Simulation summary

[DFT (PBEsol)] TiFe4Zn [F-43m], +1.6% biaxial strain in the (110) plane, other dimensions held (remark: doubtful): nearest-neighbor distance averaged over all atoms = 2.465 Å, shortest Fe–neighbor distance in the first coordination shell = 2.314 Å, maximum first-shell bond length around iron = 2.384 Å